| formula | system | theory | remark | ΔE_B(In 1s, initial state) with respect to the pristine-film In average [eV] | ΔE_B(In 1s, initial state) with respect to the same site in the defect-free cell [eV] |
|---|---|---|---|---|---|
| amorphous ternary oxide containing indium and gallium in a mole ratio of 2 to 1 | In atom (bonded to 5 O; to 6 O without the defect; 1.98 Å from the defect) at an O vacancy with one H 4.3 Å away (charge -1; as H on metal; the missing O was bonded to 2 In and 1 Ga; the metals nearest to the vacant site are In at 1.8 Å, In at 2.0 Å, In at 2.2 Å, In at 2.3 Å and In at 3.8 Å) | r2SCAN | not checked against measurements; a learned potential made the glass; it may ionize in a larger cell; metals trap two of the electrons, and in HSE06 such forms are almost never as stable as charge +1; without the cell's charged background, about 0.2 eV higher per unit of positive charge; with the core hole its sign may differ | 0.25 | 0.35 |
| amorphous ternary oxide containing indium and zinc in a mole ratio of 5 to 1 | In atom (bonded to 5 O; 3.92 Å from the defect) at interstitial H (charge -1; as a hydroxyl; nearest metals In at 2.5 Å, In at 2.5 Å, In at 2.6 Å, In at 2.9 Å and In at 2.9 Å) | r2SCAN | not checked against measurements; a learned potential made the glass; the structure isn't a minimum in HSE06; it may ionize in a larger cell; metals trap two of the electrons, and in HSE06 such forms are almost never as stable as charge +1; includes a lasting rearrangement of the glass; without the cell's charged background, about 0.2 eV higher per unit of positive charge; with the core hole its sign may differ | 0.40 | 0.18 |
| amorphous ternary oxide containing indium and zinc in a mole ratio of 1 to 1 | In atom (bonded to 6 O; 2.30 Å from the defect) at an O vacancy with one H 4.2 Å away (charge +1; as H on metal; the missing O was bonded to 3 In and 1 Zn; the metals nearest to the vacant site are In at 2.0 Å, In at 2.3 Å, In at 2.5 Å, Zn at 2.6 Å and Zn at 2.6 Å) | r2SCAN | not checked against measurements; a learned potential made the glass; without the cell's charged background, about 0.2 eV higher per unit of positive charge; with the core hole its sign may differ | -0.13 | -0.27 |
| amorphous oxide with a metal composition of In:Ga:Zn = 10:1:1 | In atom (with a share of the trapped electrons; neighbours O at 2.14, 2.17, 2.19 and 2.32 Å; nearest metal Ga at 2.75 Å; 1.62 Å from the defect) at an O vacancy (charge 0; the missing O was bonded to 2 In and 1 Ga; nearest metals Ga at 1.5 Å, In at 1.6 Å, In at 2.3 Å, In at 3.2 Å and In at 3.5 Å) | r2SCAN | not checked against measurements; a learned potential made the glass; with the core hole its sign may differ | 0.58 | 0.71 |